DFT results

Al$_{2}$CS [No. 160], neutral S on the C site ($\mathrm{S_{C}}$), supercell size: 28 atoms
functional: SCAN
remark: doubtful
total spin moment m$_{s}$ of the cell: 0.222 μB
largest single-site spin moment (m$_{max}$): 0.004 μB